GW (G₀W₀@PBEsol) gives magnesium aluminum selenide (Mg2Al2Se5) in P-3m1 a calculated smallest direct gap of 2.523 eV.
HSE06 predicts that Cs2TiClBr5 in I4mm has a calculated smallest direct gap of 2.825 eV.
BEEF-vdW gives a 2D form of BiIn2Sb3Te9 in Cm (layer number N = 1) a calculated smallest direct gap of 0.348 eV.
rev-vdW-DF2 predicts that a 2D form of InSbO3 in R-3 (layer number N = 1) has a calculated smallest direct gap of 3.365 eV.